First-principles data

Compound	Space group	System	Theory	Remark	Result	measured
monoclinic LaY3O6	Cm, No. 8	-	MS-PBEl	-	direction-averaged hole mass mh (harmonic mean) 1.113 m0	-
orthorhombic CaMgSe2	Amm2, No. 38	-	BLYP	-	direction-averaged hole mass mh (harmonic mean) 0.415 m0	-
monoclinic GeS2	P21/c, No. 14	-	rVV10	-	direction-averaged hole mass mh (harmonic mean) 0.669 m0; Hill-averaged shear modulus GH 8.93 GPa; Hill Young's modulus EH 23.08 GPa; Poisson's ratio (Hill) 0.293	GeS2 (amorphous): shear modulus 8.9 GPa, Young's modulus 20 GPa
ZrSn2S5Se	Cm	sheet, 1 layer	r2SCAN+D3(BJ)	-	direction-averaged hole mass mh (harmonic mean) 0.306 m0	-
trigonal BSe	P-3m1, No. 164	-	rVV10	-	direction-averaged hole mass mh (harmonic mean) 0.557 m0	-
cubic YFeF6	Fm-3m, No. 225	-	HSE	doubtful	direction-averaged hole mass mh (harmonic mean) 1.190 m0	-
monoclinic Hf2PtS3Se3	Cm, No. 8	isolated sheet, 1 layer	r2SCAN+rVV10	-	direction-averaged hole mass mh (harmonic mean) 0.287 m0	-
monoclinic Mn2GeBr6	C2/m, No. 12	isolated sheet, 2 layers	HSE	-	direction-averaged hole mass mh (harmonic mean) 1.090 m0; largest atomic spin magnetic moment 4.658 μB	-
rhombohedral PbBi2S4	R-3m, No. 166	-	r2SCAN+rVV10	-	direction-averaged hole mass mh (harmonic mean) 0.694 m0	-
monoclinic SnBiSbTe4	P2/m, No. 10	-	rVV10	doubtful: the gap is so narrow that the bands may be inverted	direction-averaged hole mass mh (harmonic mean) 0.078 m0	-
CdI2-type CaI2	P-3m1, No. 164	isolated sheet, 1 layer	LDA	-	direction-averaged hole mass mh (harmonic mean) 0.560 m0	-
monoclinic ordered In0.4Al0.6As	Cm, No. 8	-	GGA-PBEsol	-	direction-averaged hole mass mh (harmonic mean) 0.149 m0; Hill-averaged shear modulus GH 33.75 GPa; Hill Young's modulus EH 86.34 GPa; Poisson's ratio (Hill) 0.279; Vickers hardness (empirical model) 5.096 GPa	-
orthorhombic Cs2SnBr3ClI2	Fmm2, No. 42	-	HSE	doubtful	direction-averaged hole mass mh (harmonic mean) 1.094 m0	-
tetragonal Cd2HgSSe2	I-4m2, No. 119	-	SCAN	-	direction-averaged hole mass mh (harmonic mean) 0.115 m0	-
monoclinic Ba2LuInO5	Cm, No. 8	-	GGA-PBEsol	doubtful	direction-averaged hole mass mh (harmonic mean) 2.880 m0	-
CaZnAsCl	R-3m	sheet, 2 layers	rVV10	-	direction-averaged hole mass mh (harmonic mean) 0.206 m0	-
Si2S3	R-3	-	AK13	-	direction-averaged hole mass mh (harmonic mean) 0.883 m0	-
Mg2MnCl6	C2/m	sheet, 2 layers	r²SCAN	-	direction-averaged hole mass mh (harmonic mean) 1.428 m0; largest atomic spin magnetic moment 4.562 μB	-
rhombohedral GeSe	R-3m, No. 166	isolated sheet, 2 layers	MVS	-	direction-averaged hole mass mh (harmonic mean) 0.356 m0	-
tetragonal CaAl2Te4	P4/nbm, No. 125	-	GAM	-	direction-averaged hole mass mh (harmonic mean) 0.553 m0; elastic stiffness coefficient c11 23.39 GPa; elastic stiffness coefficient c12 23.87 GPa; elastic stiffness coefficient c13 12.89 GPa; elastic stiffness coefficient c33 58.48 GPa	-
tetragonal HfGeO4	I41/amd, No. 141	-	GGA-PBEsol	-	direction-averaged hole mass mh (harmonic mean) 2.378 m0; Hill-averaged shear modulus GH 89.65 GPa; Hill Young's modulus EH 235.8 GPa; elastic stiffness coefficient c11 374.7 GPa; elastic stiffness coefficient c12 80.58 GPa	-
W3TeO12	R-3	-	r²SCAN	-	direction-averaged hole mass mh (harmonic mean) 5.768 m0; median optical excitation energy 4.824 eV; formation energy referenced to the R-3c phases of TeO3 and WO3 -1.585 meV atom⁻¹	-
monoclinic PoHgSe2	C2/m, No. 12	isolated sheet, 2 layers	revTPSS	-	direction-averaged hole mass mh (harmonic mean) 0.355 m0	-
tetragonal ordered Rb0.8K0.2F	I4/m, No. 87	-	HISS	doubtful	direction-averaged hole mass mh (harmonic mean) 2.682 m0	-
Sr6TeS4Se	C2/m	-	BEEF-vdW	-	direction-averaged hole mass mh (harmonic mean) 0.545 m0	-
trigonal CaMg5As4	P-3m1, No. 164	-	PBEsol+D3(BJ)	-	direction-averaged hole mass mh (harmonic mean) 0.193 m0	-
orthorhombic ordered Hg0.5Zn0.5Se	Pna21, No. 33	-	HLE16	-	direction-averaged hole mass mh (harmonic mean) 0.326 m0	-
In2BiSbO8	Immm	-	r²SCAN	doubtful: the gap is so narrow that the bands may be inverted	direction-averaged hole mass mh (harmonic mean) 1.540 m0	-
cubic CsAcCl4	Fd-3m, No. 227	-	GGA-PBEsol	doubtful	direction-averaged hole mass mh (harmonic mean) 2.794 m0	-
HgB2C8N8	P-3m1	-	LDA	doubtful	direction-averaged hole mass mh (harmonic mean) 5.222 m0	-
orthorhombic Cs2PdTeSe	Pmc21, No. 26	-	GGA-PBEsol	-	direction-averaged hole mass mh (harmonic mean) 1.617 m0; Hill-averaged shear modulus GH 6.53 GPa; Hill Young's modulus EH 18.03 GPa; highest phonon frequency at q = 0 for the cell used in the calculation 217.5 1/cm; Poisson's ratio (Hill) 0.380; longitudinal acoustic velocity (polycrystalline average) 2.439 km/s	-
MoReS4	Pm	sheet, 1 layer	rVV10	-	direction-averaged hole mass mh (harmonic mean) 1.112 m0	-